Simulation summary

| crystal | space group | system | method | remark | result |
|---|---|---|---|---|---|
| MgSnSTe | P4/mmm, tetragonal | at 2 GPa | LDA | - | density of states within about 0.2 eV of the Fermi energy 0.061 states/eV per atom |
| Nb₄GaC₂As | P6̄m2, hexagonal | - | PBEsol | - | density of states within about 0.2 eV of the Fermi energy 0.349 states/eV per atom |
| gray arsenic | R3̄m, rhombohedral | under uniaxial strain of +1.5% in the [112̄0] direction | MS-B86bl | doubtful: the k-mesh, or the interpolation on it, may be too coarse | density of states within about 0.2 eV of the Fermi energy 0.090 states/eV per atom |
| W₂TiSiC₄ | P3m1, trigonal | - | PBEsol | - | density of states within about 0.2 eV of the Fermi energy 0.458 states/eV per atom; Hill-averaged shear modulus GH 60.58 GPa; Hill Young's modulus EH 166.4 GPa; elastic modulus C11 305.1 GPa; elastic modulus C12 169.0 GPa; elastic modulus C13 169.8 GPa |
| MgNi₄Zn₃ | P4/mmm, tetragonal | cell parameters taken from MgPd₄Zn₃ | r2SCAN+SOC | - | density of states within about 0.2 eV of the Fermi energy 0.365 states/eV per atom |
| titanium monosulphide (TiS) | P6̄m2, hexagonal | - | GFN1-xTB (tight binding) | - | density of states within about 0.2 eV of the Fermi energy 2.086 states/eV per atom; ⟨vF⟩ 0.604 10⁵ m/s |
| YCuO₃ | Pm3̄m, cubic | - | WC | - | density of states within about 0.2 eV of the Fermi energy 0.203 states/eV per atom |
| titanium(IV) selenide (TiSe₂) | P6₃mc, hexagonal | (0001) biaxial strain, ε∥ = -3%, ε⊥ = 0 | r2SCAN+rVV10 | - | density of states within about 0.2 eV of the Fermi energy 0.284 states/eV per atom |